{"formula": "Cd2AsBr", "sg": "R3m, No. 160", "xc": "optB88-vdW", "remark": "doubtful: the cell is unstable against strain in DFT", "elastic constant C44 [GPa]": 5.53, "VRH Poisson's ratio": 0.445, "polycrystalline longitudinal sound velocity [km s⁻¹]": 2.717, "polycrystalline shear wave velocity [km s⁻¹]": 0.853, "Debye temperature ΘD from the average sound velocity [K]": 92.27}
{"formula": "Cu2MgSnS4", "sg": "P-3m1, No. 164", "case": "at a pressure of 6 GPa", "xc": "SCAN", "electronic density of states near the Fermi level (within about 0.2 eV) [states/eV per atom]": 0.448}
{"formula": "LaKO2", "sg": "P6_3/mmc, No. 194", "case": "constrained to the SmKO2 lattice", "xc": "PBEsol", "average nearest-neighbor distance ⟨dNN⟩ [Å]": 2.365, "mean bond length between the La site and its 6 nearest neighbours [Å]": 2.376}
{"formula": "TlAuNP", "sg": "R3m, No. 160", "case": "at a pressure of 3 GPa", "xc": "r2SCAN+D3(BJ)", "remark": "doubtful", "average electron speed at the Fermi level [10⁵ m/s]": 5.509}
{"formula": "Sc2GaAlO6", "sg": "P-6m2, No. 187", "case": "+0.8% uniaxial deformation along [0001]", "xc": "PBEsol", "cell volume per atom [Å3/atom]": 10.7}
{"formula": "Mg2MoC2F", "sg": "P-6m2, No. 187", "xc": "PBEsol", "density [g/cm^3]": 4.280, "average nearest-neighbor distance ⟨dNN⟩ [Å]": 2.022, "cell parameter a [Å]": 3.136, "length of lattice vector c [Å]": 8.545, "mean bond length between the C site and its 6 nearest neighbours [Å]": 2.171}
{"formula": "NbWTaSi6", "sg": "I4mm, No. 107", "xc": "PBE", "formation enthalpy [eV per atom]": -0.40}
{"formula": "Tl3BiF6", "sg": "Fm-3m, No. 225", "xc": "PBE", "formation enthalpy [eV per atom]": -1.94}
{"formula": "Li4Cd2SiGeO8", "sg": "Pm, No. 6", "xc": "r²SCAN", "remark": "doubtful: it includes the strain energy of another functional's geometry", "formation enthalpy [eV per atom]": -2.16}
{"formula": "WCrAl10", "sg": "P312", "xc": "r²SCAN", "cell volume per atom [Å3/atom]": 14.7}
{"formula": "WSO6", "sg": "P4/mmm, No. 123", "xc": "PET-OMat-S (machine-learned potential)", "compression modulus [GPa]": 154}
{"formula": "Li2Co3TaO8", "sg": "R-3m, No. 166", "xc": "PBE", "directionally averaged hole effective mass (harmonic mean) [mₑ]": 2.597}
{"formula": "BaVSe3", "sg": "P63/mmc", "case": "spins ferromagnetic", "xc": "PBEsol", "formation enthalpy [eV per atom]": -1.23}
{"formula": "IrNiGe2", "sg": "Pmn2_1, No. 31", "case": "+3% (001) biaxial strain, out-of-plane dimension fixed", "xc": "PBE", "average nearest-neighbor distance ⟨dNN⟩ [Å]": 2.457, "minimum first-shell coordination distance d_min of Ir [Å]": 2.468, "longest Ir–neighbour distance in the first coordination sphere [Å]": 3.095}
{"formula": "TaGe", "sg": "R-3m, No. 166", "xc": "r²SCAN", "remark": "doubtful: it includes the strain energy of another functional's geometry", "formation enthalpy [eV per atom]": 0.58}
{"formula": "Ru3Ir2Co", "sg": "C2/m, No. 12", "case": "+1% (100) biaxial strain", "xc": "PBEsol", "cell volume per atom [Å3/atom]": 13.3}
{"formula": "cinnabar (HgS)", "expt.": "bulk modulus = 19.4 GPa (cinnabar, diamond-anvil powder XRD)", "xc": "PBE+D3(BJ)", "compression modulus [GPa]": 22}
{"formula": "Hf5ZrN6", "sg": "P-6m2, No. 187", "case": "-3% (0001) biaxial strain", "xc": "r²SCAN", "out-of-plane strain ε⊥ for the (0001) orientation [%]": 1.461}
{"formula": "MoSe2", "case": "sheet, uniaxially strained in-plane by -2.4%, normal to a shortest lattice vector", "xc": "Stillinger-Weber (force field)", "lowest optical-branch frequency at the BZ center (negative for an imaginary mode) [1/cm]": 166.4}
{"formula": "CaCu5-type LaNi5", "xc": "PBE", "electronic density of states near the Fermi level (within about 0.2 eV) [states/eV per atom]": 1.075, "spin polarisation near the Fermi level [%]": -14.73, "maximum local spin moment [Bohr magnetons]": 0.248}
{"formula": "AgFeC2O6", "sg": "R-3, No. 148", "xc": "PET-OMat-S (machine-learned potential)", "remark": "not the ground state", "G_VRH [GPa]": 31.12, "Hill-averaged Young's modulus [GPa]": 82.35, "elastic constant C11 [GPa]": 169.9, "elastic constant C12 [GPa]": 60.57, "elastic constant C13 [GPa]": 48.44, "elastic constant C33 [GPa]": 86.95}
{"formula": "NbP", "sg": "P6_3/mmc, No. 194", "case": "B4-type starting model", "xc": "PBEsol", "cell volume per atom [Å3/atom]": 18.9}
{"formula": "PbZnSe2", "sg": "R-3m", "case": "-2.4% biaxial strain in the (0001) plane", "xc": "revPBE+D3(BJ)", "remark": "doubtful: the pseudopotential, basis or grid may have caused an error", "lowest optical-branch frequency at the BZ center (negative for an imaginary mode) [1/cm]": -87.38}
{"formula": "KAuO2", "sg": "Cmcm, No. 63", "xc": "r2SCAN0", "computed smallest valence-to-conduction band gap at the same k-point [eV]": 4.720}